DFT results

| crystal | space group | case | functional | result |
|---|---|---|---|---|
| HfMo3N4 | P2/m | -3% equibiaxial strain in (001) | DFT-PBE | longest Mo–X distance (X = first-shell neighbor) 2.203 angstrom; (001) out-of-plane strain 1.503 % |
| ordered W0.5Mo0.5O3 | Pm | +2% equibiaxial strain in (001) | rev-vdW-DF2 | longest Mo–X distance (X = first-shell neighbor) 2.182 angstrom; (001) out-of-plane strain -2.832 % |
| MoPt2Si3 | Pmc21 | uniaxial [001] strain of -1% | DFT-PBEsol | longest Mo–X distance (X = first-shell neighbor) 2.914 angstrom; average lateral strain 0.258 % |
| W2MoSi6 | C222 | -0.8% biaxial strain in the (100) plane | DFT-r2SCAN | longest Mo–X distance (X = first-shell neighbor) 2.654 angstrom; (100) out-of-plane strain 0.395 % |
| Hf2MoSi4Ti | Pmmm | under 8 GPa | DFT-r2SCAN | longest Mo–X distance (X = first-shell neighbor) 2.866 angstrom; ΔV/V -5.187 % |
| MoS3TeW | Imm2 | - | PBE+D3(BJ) | longest Mo–X distance (X = first-shell neighbor) 2.419 angstrom |
| Mo2S3Se | Pmn21 | -1.5% biaxial strain in the (010) plane | PBE+D3(BJ) | longest Mo–X distance (X = first-shell neighbor) 2.514 angstrom; (010) out-of-plane strain 0.560 % |
| Mo3ReS8 | Pmm2 | uniaxial [001] strain of -0.5% | PBE+D3(BJ) | longest Mo–X distance (X = first-shell neighbor) 2.433 angstrom; average lateral strain 0.079 % |
| ordered W0.75Mo0.25Se2 | Pmm2 | - | PBE+D3(BJ) | longest Mo–X distance (X = first-shell neighbor) 2.534 angstrom |